Computed values

AuAgZn2 in Fm-3m, no. 225 / DFT (PBE) / density: 11.23 g/cm³ / mean distance to the nearest neighbour: 2.755 Å / lattice constant a: 6.362 Å / mean distance from the Ag site to its 8 nearest neighbours: 2.755 Å [expt.: a = 6.296 Å (L2_1 Cu2MnAl type, slow cooled to room temperature)]